DFT results

Calculations on Li3P2Sc (P-3m1) with r2SCAN+SOC yield an Eg (r2SCAN+SOC) of 0.12 eV.
Calculations on Ca5MnSe6 (C2/m) with r2SCAN+rVV10 yield a C46 of 8.1 GPa.
Calculations on F8Hg2KPd (P-1) with r²SCAN yield an electron effective mass at 21° from [111] of 14 m0 and an electron effective mass at 9° from [1−10] of 37 m0.
Calculations on C2Hf3 (R-3m) with r²SCAN yield an average volume of hafnium atoms by Bader partitioning of 15.5 Å³ and an average volume of carbon atoms by Bader partitioning of 14.0 Å³.
With r2SCAN+U, we obtain for Ag2Cl9PuRb3 (C2/m) a number of electrons in occupied 4p states per Rb atom of 6.0, an EF-referenced center of mass of the occupied Rb 4p partial DOS of -10.25 eV, a number of electrons in occupied 4d states per Ag atom of 9.8, an EF-referenced center of mass of the occupied Ag 4d partial DOS of -2.49 eV, a number of electrons in occupied 6d states per Pu atom of 2.1 and a number of electrons in occupied 5f states per Pu atom of 5.0.
Calculations on PoS6Sn2 (P-31m) with r2SCAN+rVV10 yield a hole eff. mass (ab plane) of 1.6 m0 and a mh* (∥ c) of 1.2 m0.
Calculations on Au5MnPd6 (Cmmm) with r²SCAN yield an electronic density of states N(EF) with SO coupling of 0.47 per eV per atom.
Calculations on Ba3O5Sc2Te (P4/mmm) with GW (G₀W₀@r2SCAN) yield a theoretical band gap of 3.46 eV.
Calculations on GaNi4Y (Cmmm) with r²SCAN yield a volume of 13.8 Å3/atom.
Calculations on AsMoNi (P-62m) with r²SCAN yield a K0 of 224 GPa.
Calculations on Br6InRb5 (C2/m) with r2SCAN+rVV10 yield a number of electrons in occupied 4p states per Rb atom of 6.0, a centroid of the occupied Rb 4p PDOS (E_VBM = 0) of -9.96 eV, a number of electrons in occupied 5s states per In atom of 1.9, a centroid of the occupied In 5s PDOS (E_VBM = 0) of -2.16 eV, a number of electrons in occupied 5p states per In atom of 0.8 and a number of electrons in occupied 4p states per Br atom of 5.7.
With r²SCAN, we obtain for AgS (P63/mmc) a 4d-projected local density of states at the Fermi level per eV per silver atom of 0.16 and a 3p-projected local density of states at the Fermi level per eV per sulfur atom of 0.41.
With r²SCAN, we obtain for Ge2OSr2Y2 (I4/mmm) an optical absorption per unit volume of a small spherical particle in water between 400 and 700 nm of 16 μm²/μm³ and an optical absorption per unit volume of a small spherical particle in water between 700 and 1350 nm of 5.0 μm²/μm³.
With r2SCAN shifted to the HSE06 gap, we obtain for barium zincate (BaZnO2) (Pnma) a static refractive index n(0) of 1.93, an electronic dielectric constant of 3.74, a refractive index at a wavelength of 589 nm of 1.98, a birefringence in the long-wavelength limit of 0.041, a refractive-index anisotropy at 589 nm of 0.046 and an Abbe's number of 30.
With r²SCAN, we obtain for Ca3O12Ru4Sr (Pm) an elastic shear modulus of 81.5 GPa, a Young's modulus of 214 GPa, a Poisson's coefficient ν of 0.31, a volumetric mass density of 5.78 g/cm^3, a K of 193 GPa and an elastic anisotropy index Aᵁ of 0.39.
Calculations on C8H6ClN3O (P-1) with r2SCAN+rVV10 yield a theoretical band gap of 3.47 eV.
Calculations on Ge4La2Rh3Sc (P-4m2) with r²SCAN yield a C11 of 166 GPa, a C12 of 85.8 GPa, a C13 of 97.0 GPa, a C33 of 170 GPa, a C44 of 50.5 GPa and a C66 of 25.9 GPa.
Calculations on CaCo2Fe6O24Sr7 (Amm2) with r2SCAN+U yield a magnetization M of 0.75 μB per atom.
With r²SCAN, we obtain for La2Mg4RuPt (Amm2) an optical absorption per unit volume of a small spherical particle in water between 400 and 700 nm of 20 μm²/μm³ and an optical absorption per unit volume of a small spherical particle in water between 700 and 1350 nm of 6.3 μm²/μm³.
With r²SCAN, we obtain for B2Ca3S6 (C2/c) an elastic shear modulus of 22.1 GPa, a Young's modulus of 57.0 GPa, a Poisson's coefficient ν of 0.29, a volumetric mass density of 2.44 g/cm^3, a K of 44.5 GPa and an elastic anisotropy index Aᵁ of 1.1.
Calculations on CaLa6Mg2 (C2/m) with r²SCAN (remark: metallic, and in good metals electrons carry most of the heat) yield a Pugh ratio (K/G) of 1.63, a longitudinal sound velocity vL of 3.17 km s⁻¹, a transverse wave speed cT of 1.84 km s⁻¹, a Debye velocity of 2.04 km s⁻¹, a Debye temperature θD of 185 K and an amorphous limit of the lattice thermal conductivity of 0.35 W/m·K.
Calculations on BiIrNSr2 (P4/mmm) with r2SCAN+rVV10 yield an average volume of strontium atoms by Bader partitioning of 19.1 Å³, an average volume of iridium atoms by Bader partitioning of 28.1 Å³, an average volume of bismuth atoms by Bader partitioning of 42.7 Å³ and an average volume of nitrogen atoms by Bader partitioning of 13.5 Å³.
Calculations on CdCs2Sb2Sr (Pmc21) with r2SCAN+rVV10 yield a formation energy per atom of -0.77 eV per atom.
With r²SCAN, we obtain for SrOs2F11 (I4/mcm) a mean Bader charge on strontium atoms of 1.79 e, a mean Bader charge on osmium atoms of 2.59 e and a mean Bader charge on fluorine atoms of -0.63 e.